Computed values

Q: What does r2SCAN+rVV10 give for a Hf atom (in BCl3HHfO2; bonded to 2 O and 3 Cl, and to O of the surface) of the adsorbed product of the step B-O-H* + HfCl4 → B-O-HfCl3* + HCl (earlier: BCl3 binds at O-H and loses Cl as HCl, then H2O replaces the grafted group's Cl with OH, releasing HCl (twice)) on hydroxylated α-cristobalite SiO₂(101) (single silanols, 4.9 OH/nm²) (at a coverage of 0.61/nm²) (remark: the product may have lower forms)?
A: The shortest bond length Hf-O is 2.05 Å, the longest bond length Hf-O is 2.33 Å, the shortest bond length Hf-Cl is 2.32 Å, the longest bond length Hf-Cl is 2.40 Å, the bond length Hf-O (to the surface) is 2.35 Å and the height above the adsorbate-free surface's top heavy atom is 2.2 Å.

Q: What does RPBE give for Cu at the Σ7(321)[1̄11] symmetric tilt GB in fcc Al (segregant areal density 0.84 nm^-2) (remark: the same calculation in r2SCAN missed its lab check)?
A: The segregation energy from its most stable site in bulk Al (negative if bound) (most stable site) is -0.35 eV.

Q: What does HSE06 on r2SCAN+rVV10 geometries give for a freestanding Hf₀.₅Zr₀.₅O₂ membrane with (100) faces and 8 cation layers, derived from the tetragonal P42/nmc polymorph (orientation referred to a 3.6 Å × 3.6 Å × 5.2 Å cell, cation planes alternately Hf and Zr, 1 surface O replaced 1:1 with NH per 37 Å² on each face) (remark: not checked against measurements; the film left that phase as it relaxed, and what it became depends on the search; sensitive to the arrangement of H)?
A: The magnitude of the difference between its faces' vacuum levels is 0.00 eV.

Task: estimate the rev-vdW-DF2 result for Al substituting for Sn in free-standing monolayer 1T-SnS₂ (remark: a carrier spreads over the cell; one charge is never the lowest in HSE06 (negative U); its spin or shape changed in this method; such values missed their lab check).
Answer: transition level above valence band (+1/0) 0.67 eV, transition level below conduction band (+1/0) 0.82 eV, transition level relative to the vacuum level (+1/0) -6.28 eV, transition level above valence band (0/-1) 0.39 eV, transition level below conduction band (0/-1) 1.09 eV and transition level relative to the vacuum level (0/-1) -6.55 eV

Q: What does ωB97M-V//r2SCAN+rVV10 give for the reaction C11H19O2* + H* → Hthd at a full inhibitor layer of 2,2,6,6-tetramethyl-3,5-heptanedione (enol) (bound by Hthd + NH2* → C11H19O2* + NH3; 1.7 per nm²) on a-Si₃N₄ slab terminated by NH₂ (4.3 nm⁻²) and NH (4.3 nm⁻²) (1.16 nm² surface unit cell) (remark: r2SCAN+rVV10 missed its lab check on layers' densities and losses; its edge-sharing tetrahedra may be unusually reactive; one patch of a glass that a learned potential made; the slab has a lower form)?
A: The reaction energy (to the separated products) is 4.27 eV.

Q: What does transition-state theory on ωB97M-V//PBE0-D3(BJ) with Lindemann falloff give for the gas-phase reaction Al(CH3CH(CH2)CH3)2(N(CH3)2) → Al(CH3CH(CH2)CH3)(N(CH3)2)(CH3) + CH3CHCH2 (remark: this method missed its lab check on main-group rates)?
A: The log10 of the rate constant in s⁻¹ (300 °C, in 100 Pa of N2) is -3.3.

Task: estimate the RPBE result for a single Ti adatom on Ru(0001), with a full layer of H in fcc hollows (remark: the same calculation in r2SCAN+rVV10 missed its lab check on barriers; it has partly or wholly broken a bond of the surface).
Answer: hopping diffusion barrier in the easiest direction 0.401 eV

Q: What does PBEsol give for rutile-phase TiO₂ containing 1 Sr in place of Ti and 2 F in place of O per 8 formula units (minimum-energy arrangement among those tried, cell and ions relaxed to zero stress, Imm2, a ≤ b along the undistorted rutile axes, single-domain state, fixed cell, 0 K) (remark: the same calculation in r2SCAN+rVV10 missed its lab check; undoped rutile TiO2 comes out much too soft)?
A: The permittivity between fields of ±1 MV/cm (along b) is 37.0, the polarization induced by 1 MV/cm (along b, in the stiffer sense) is 3.16 μC/cm², the energy density stored at 1 MV/cm (along b, in the stiffer sense) is 1.58 J/cm³, the polarization induced by 1 MV/cm (along b, in the softer sense) is 3.21 μC/cm² and the energy density stored at 1 MV/cm (along b, in the softer sense) is 1.60 J/cm³.

Task: estimate the r2SCAN-D4//ωB97X-D3(BJ) result for gaseous MoCl4(NEtMe)⁻ (triplet, anion of: tetrachloro(ethylmethylamido)molybdenum) (remark: the singlet is spin-contaminated, so the true gap is probably about twice this).
Answer: electronic energy of the singlet relative to the triplet 0.38 eV

Q: What does r²SCAN give for the perfect 0° (screw) dislocation in SiC in F4̄3m (Burgers vector 1/2⟨110⟩, line along ⟨110⟩, core structure: shuffle set, in the middle of a six-membered ring, dipole array with cores 15 Å apart) (remark: not checked against measurements)?
A: The core energy (core radius b) is 1.199 eV/Å, the line energy (core and elastic parts) is 2.178 eV/Å, the prelogarithmic elastic factor is 0.899 eV/Å and the excess volume per unit length is 1.4 Å³/Å.

Task: estimate the rev-vdW-DF2 result for IrOCp adsorbed on Ir(211) (remark: this method missed its lab check; some starts fell apart, so it may be short-lived).
Answer: formation energy (against Ir(s), CH4(g), H2O(g) and H2(g)) 4.38 eV

Q: What does r2SCAN+rVV10 with PBEsol's Born charges and ε∞ give for rutile-phase TiO₂ containing 1 Al in place of Ti and 1 F in place of O per 8 formula units (coherent (101) epitaxy on SnO₂, most stable of the configurations tested, P1, ideal rutile setting, single-domain state at 0 K, strain held fixed) (remark: this method missed its lab check; for one orientation of the dopants; the cell is polar, so this may be a frozen ferroelectric's response; undoped rutile TiO2 comes out much too soft)?
A: The permittivity between fields of ±1 MV/cm (normal to the film) is 94.2, the polarization induced by 1 MV/cm (normal to the film, in the stiffer sense) is 7.84 μC/cm² and the energy density stored at 1 MV/cm (normal to the film, in the stiffer sense) is 3.89 J/cm³.